Simulation summary

| Formula | Symmetry | System | Theory | Remark | Result |
|---|---|---|---|---|---|
| Sb$_{2}$SeTe$_{2}$(010) slab | Cm | 8.4 Å slab | GGA-PBE | - | average nearest-neighbor distance ⟨d$_{NN}$⟩ 2.732 Å; z$_{max}$ − z$_{min}$ of the slab's atomic positions 9.062 Å; shortest interatomic distance 2.581 Å |
| PbLiN | P4$_{2}$/mmc | - | GGA-PBE | - | length of lattice vector a 3.855 Å; lattice constant c 6.974 Å; D$_{calc}$ 7.311 g/cm3; average nearest-neighbor distance ⟨d$_{NN}$⟩ 2.151 Å; average distance from Pb to its 4 nearest neighbors 2.599 Å |
| SnRbCsCl$_{6}$ | F$\bar{4}$3m | - | GGA-PBEsol | - | D$_{calc}$ 3.403 g/cm3; average nearest-neighbor distance ⟨d$_{NN}$⟩ 2.709 Å; length of lattice vector a 10.24 Å; average distance from Cs to its 12 nearest neighbors 3.621 Å; average distance from Rb to its 12 nearest neighbors 3.621 Å |
| In2GaAlSb3As | Cm | - | r²SCAN | doubtful: it includes the strain energy of another functional's geometry | mixing energy relative to In$_{2}$GaAlSb$_{4}$ and In$_{2}$GaAlAs$_{4}$ in the Cm structure 4.146 meV atom⁻¹ |